Simulation summary

Task: estimate the ωB97M-V/SMD//B3LYP-D4 result for the aqueous cleavage of the B-N bond of B(NH2)(OH)-NHB(NH2)2 (a cluster model of boron nitride) by water (3 further explicit waters, in pure water, associative path) (remark: this method missed its lab check).
Answer: ΔE(IM3, adduct) relative to separated reactants -27.8 kJ/mol, Eel(TS4, H transfer) − Eel(separated reactants) -16.0 kJ/mol, ΔE_elec of adduct IM4 relative to the isolated reactants -30.4 kJ/mol, electronic energy of the fifth saddle point (breaking of the boron–nitrogen bond) measured from the separated-reactant limit -19.0 kJ/mol and electronic energy of the product complex relative to the isolated reactants -66.0 kJ/mol